Calculated properties

Within RPBE at r2SCAN's lattice, N_i in beta-gallia (charge 0, at a 3-fold site of O, C1 symmetry, local vibrational mode: the only one, mainly a stretch of O-N) (remark: its lab check passed, but had no case like this) is found to have an ω_harm of 1231 cm-1.

gaseous SnMe3(NHMe) (name: trimethyl(methylamido)tin) was studied in binary-encounter-Bethe (BEB) theory on Hartree-Fock orbitals with an ωB97M-V threshold (remark: not checked against measurements), where its total electron impact ionisation cross-section at 10 eV equals 0.359 Å², its total electron impact ionisation cross-section at 12 eV equals 1.02 Å², its total electron impact ionisation cross-section at 15 eV equals 2.54 Å², its total electron impact ionisation cross-section at 20 eV equals 6.78 Å², its total electron impact ionisation cross-section at 30 eV equals 12.7 Å² and its total electron impact ionisation cross-section at 50 eV equals 17.3 Å².

Within transition-state theory on r2SCAN+rVV10, the reaction F* + H* → HF(g) (recombinative desorption) at the two atoms of one dimer (Ge-F and Ge-H) on otherwise H-terminated Si(001)-(2×1) (2.36 nm² cell) (remark: this method missed its lab check on barriers) is found to have a base-10 logarithm of the barrier-crossing rate constant in s⁻¹ at 400 °C of -0.1, a base-10 logarithm of the barrier-crossing rate constant in s⁻¹ at 600 °C of 3.0, a base-10 logarithm of the barrier-crossing rate constant in s⁻¹ at 800 °C of 4.9 and a base-10 logarithm of the barrier-crossing rate constant in s⁻¹ at 1000 °C of 6.2.

The N–vacancy complex in columbium (Im-3m, cubic) (N next to 6 Nb) was studied in RPBE on rescaled r2SCAN geometries (remark: not checked against measurements), where its vacancy trapping energy of interstitial nitrogen neglecting zero-point energy (positive when trapping is favorable) equals 0.26 eV and its trapping energy of interstitial nitrogen at the vacancy (positive if trapping is favourable, including r2SCAN zero-point energy) equals 0.27 eV.

an isolated neutral Mg–S atom pair (lowest electronic state found, relative to the separate atoms) was studied in scalar-relativistic Hartree-Fock (remark: not checked against measurements), where its interaction potential at an internuclear distance of 0.125 Å equals 9840.7 eV, its interaction potential at an internuclear distance of 0.15 Å equals 7243.2 eV, its interaction potential at an internuclear distance of 0.2 Å equals 4245.4 eV, its interaction potential at an internuclear distance of 0.25 Å equals 2668.6 eV, its interaction potential at an internuclear distance of 0.3 Å equals 1783.8 eV and its interaction potential at an internuclear distance of 0.35 Å equals 1260.9 eV.

Within PBEsol on HSE06 geometries, v_C-Ge_Si in 4H-carborundum (4H polytype, charge -1, spin 1/2, on the hexagonal site of C and the hexagonal site of Si, about C1 symmetry, nucleus: Si with 4 C at 1.88 to 1.90 Å, 3.09 Å from the atom with the most spin) is found to have a net unpaired spin inside the atomic Voronoi polyhedron of 0.025 electrons.

Within HSE06 on r2SCAN geometries, a Zn atom (bonded to 4 O at 1.88 to 2.13 Å) in amorphous multicomponent oxide with In, Ga and Zn cations in a mole ratio of 2:1:2 (defect-free, quenched sample 1) (remark: such values missed their lab check; a learned potential made the glass; the sign means little, as η is near 1) is found to have a QCC C_Q for Zn-67 of 41.8 MHz.

A surface Al atom (bonded to 5 O, and to O of the adsorbate; 1.9 Å below the adsorbate-free surface's top heavy atom) beside intact adsorbed HCOOH on amorphous Al2O3 surface with OH at an areal density of 7.2 nm⁻² (coverage 0.90 per nm²) was studied in HSE06 ΔSCF on r2SCAN+rVV10 geometries (remark: one small patch, and a learned potential made the glass; the surface is metastable, as it has a lower form; its calibration, in a metal, may not carry over; at best metastable, as a reacted form is lower), where its EB(Al 2p3/2) (adsorbate-free surface E_vac = 0, calibrated to one experimental line) equals 80.08 eV.

An O atom (bonded to 1 In, 1 Ga and 1 Zn; to 1 In, 1 Ga and 2 Zn without the defect; 2.52 Å from the defect) at interstitial H (charge -1; as H on metal; nearest metals Zn at 1.7 Å, In at 1.9 Å, Zn at 3.0 Å, Ga at 3.3 Å and Ga at 3.5 Å) in amorphous InGaZnO4 of low density (5.53 g/cm³) was studied in r2SCAN (remark: such values missed their lab check; a learned potential made the glass; usually not the lowest form at this charge; the sign means little, as η is near 1), where its ¹⁷O quadrupolar coupling constant C_Q equals 4.20 MHz and its EFG asymmetry parameter η equals 0.99.

Mo on C's site in C (Fd-3m) (net spin 0 μB at charge +2 and 1 μB at charge +1) was studied in r2SCAN (remark: one charge would lose its carrier to a band), where its mass-weighted atomic displacement between the relaxed +2 and +1 charge states equals 5.49 amu^½ Å and its max. atomic displacement, +2/+1 equals 0.53 angstrom.

Within r2SCAN+rVV10//rev-vdW-DF2, CH2NH2(ads) → CH2NH(ads) + H(ads) on Si-terminated TaSi2(10-12) (remark: the same calculation in rev-vdW-DF2 missed its lab check) is found to have an activation energy (Ea) relative to the adsorbed reactant state of 1.37 eV.

gaseous Ni(CO)3(PH3) was studied in PBE0-D3(BJ), where its r(Ni-C) between the central atom and the ligand equals 1.788 angstrom, its r(Ni-P) between the central atom and the ligand equals 2.191 angstrom, its IAO partial charge of the central Ni atom equals 0.58 e and its Bader partial charge on the Ni centre equals 0.36 e.

Within LAK, Hf2Ni (I4/mcm, tetragonal) (r2SCAN structure) is found to have a ballistic-limit conductance per cross-sectional area, current crossing the (001) plane of 0.270 ×10¹⁵ S/m², a ballistic-limit conductance per cross-sectional area, current crossing the (100) plane of 0.209 ×10¹⁵ S/m², a ballistic-limit conductance per cross-sectional area, current crossing the (110) plane of 0.196 ×10¹⁵ S/m², a ballistic-limit conductance per cross-sectional area, current crossing the (101) plane of 0.252 ×10¹⁵ S/m² and a ballistic-limit conductance per cross-sectional area, current crossing the (111) plane of 0.240 ×10¹⁵ S/m².

Within optB88-vdW//rev-vdW-DF2, a (103)-oriented diplatinum silicide surface (I4/mmm, tetragonal) (outer planes as cut: Si/Pt/Pt/Si at depths of 0.0/0.4/1.3/1.8 Å, axes: 4.0 × 4.0 × 6.0 Å) (remark: not checked against measurements) is found to have a γ_surf (at mid-range chemical potentials) of 1.72 J/m².

Within RPBE//r2SCAN+rVV10, the removal of one surface atom as H2O(g) on hydroxylated monoclinic HfO2(-111) at 2.3 terminal and 2.3 bridging OH per 100 Å², after adsorbing 6.1 HCl per 100 Å² (1.31 nm² cell) (remark: not checked against measurements; an upper bound) is found to have a lowest removal energy found among the sites, with any ligands supplied by the surface of 0.63 eV.

Within HSE06, interstitial Y in diamond cubic Si (Fd-3m) (charge 0, spin 3/2, about Td symmetry, nucleus: Si with 4 Si at 2.30 to 2.35 Å, 4.86 Å from the atom with the most spin, mean of 4 alike) (remark: the ground state is unsure; probably depends on the cell's size) is found to have a net unpaired spin inside the atomic Voronoi polyhedron of 0.013 electrons, a s contribution to the site's PAW-sphere spin magnetisation of 0.002 electrons, a local p-channel spin population (PAW-sphere projection) of -0.003 electrons and a d contribution to the site's PAW-sphere spin magnetisation of 0.002 electrons.